DFT results

With r2SCAN+rVV10, we obtain for an O atom (in C13H17O4Zr; bonded to 2 O) of the adsorbed product of the step O-Zr(MeCp)2(OMe)* + O3 → O-Zr(MeCp)(OMe)(MeCpO3)* (earlier: Zr(MeCp)2Me(OMe) binds at O-H and loses Me as CH4) on α-cristobalite SiO2(101) with 4.9 single silanols per nm² (coverage 0.61 per nm²) (remark: the product may have lower forms) a shortest bond length O-O of 1.42 Å, a longest bond length O-O of 1.47 Å and a height above the adsorbate-free surface's top heavy atom of 2.6 Å.